Simulation summary

Crystal  Symmetry  System  Theory  Remark  Result
Ru4GeSn3  R3  -  DFT (LDA)  doubtful: it includes the strain energy of another functional's geometry  heat of formation -0.1 eV per atom
SnSiO₄  P2₁/c, #14  -  DFT-PBEsol  without LO-TO splitting  maximum zone-center phonon frequency (no LO-TO splitting) 819 cm^-1
HfGeN₂  P4/mmm, #123  -  DFT (r2SCAN)  doubtful: two programs disagree under PBEsol; without LO-TO splitting  maximum zone-center phonon frequency (no LO-TO splitting) 433 cm^-1
Ag4CuAl5  P-6m2  -  DFT (LDA)  -  mean atomic volume 15 Å3/atom
WReS₂Te₂  Pm, #6  -  r²SCAN+rVV10  -  DOS within ~0.4 eV of E_F 0.179 states/eV per atom
palladium indium silicide PdInSi  I4mm, #107  -  PET-OMat-S (machine-learned potential)  without LO-TO splitting  maximum zone-center phonon frequency (no LO-TO splitting) 237 cm^-1
In₂AsSb  R3m, #160  +1% uniaxial strain along [1-100]  DFT-PBEsol  -  E_strain 0.449 meV atom⁻¹; uniaxial stress (tension positive) 0.500 GPa
Cu3Au-type Pd₃Sn  -  -  DFT-PBEsol  -  lowest q = 0 optical phonon frequency ν_opt (minus sign if imaginary) 112.8 cm^-1